Calculated properties

* tetragonal Mn2Au9Ag (space group P4/mmm, no. 123), neutral H_i, 24-atom cell, from the pure elements: SOGGA (remark: not the ground state; doubtful: it includes the strain energy of another functional's geometry) ΔE_f 0.51 eV
* monoclinic Cd3ZnS4 (space group Cc, no. 9), neutral H_i, 32-atom cell, from the pure elements: r2SCAN ΔE_f 2.30 eV
* monoclinic Pb4Sn4Se3Te5 (space group Cm, no. 8), neutral Se_Te (site 1 of 4), 32-atom cell, from the pure elements: r²SCAN+rVV10 (remark: doubtful: it includes the strain energy of another functional's geometry) ΔE_f -0.22 eV
* Pt3Cu2Al10 (space group I4/mmm), neutral Al-on-Pt antisite (site 1 of 2), 30-atom cell, from the pure elements: r2SCAN (remark: doubtful) ΔE_f 3.09 eV
* Mg2Zn4S3Se3 (space group Cm), neutral S vacancy (site 1 of 3), 24-atom cell, from the pure elements: MACE-MPA-0 (machine-learned potential) ΔE_f 3.86 eV
* monoclinic Sr4BiBr5 (space group C2/m, no. 12), neutral V_Br (site 3 of 3), 30-atom cell, from the pure elements: AM05 (remark: doubtful: it includes the strain energy of another functional's geometry) ΔE_f 4.98 eV
* Ti3WAl2C2 (space group P3m1), neutral Al-on-C antisite (next to 6 Ti), 32-atom cell, from the pure elements: mBEEF (remark: doubtful: it includes the strain energy of another functional's geometry) ΔE_f 6.38 eV
* rhombohedral Hf2Zr2C3O (space group R-3m, no. 166), neutral V_Hf, 32-atom cell, from the pure elements: SevenNet-l3i5 (machine-learned potential) ΔE_f 6.83 eV
* Ba3CoTa2O9 (space group P-3m1), neutral Ba vacancy (site 1 of 2), 30-atom cell, from the pure elements: HSE06 (remark: doubtful: it includes the strain energy of another functional's geometry) ΔE_f 7.65 eV
* tetragonal Na3SbS4 (space group P-421c), neutral H interstitial, 32-atom cell, from the pure elements: HSE06 ΔE_f 0.95 eV
* Nb5Ru (space group P4/mmm), neutral Ru vacancy, 24-atom cell, Nb-rich: PET-MAD-S 1.6 (machine-learned potential) ΔE_f 1.84 eV
* orthorhombic InGa2AlP4 (space group Amm2, no. 38), neutral Al_In (site 1 of 2), 32-atom cell, from the pure elements: WC (remark: doubtful: it includes the strain energy of another functional's geometry) ΔE_f -0.85 eV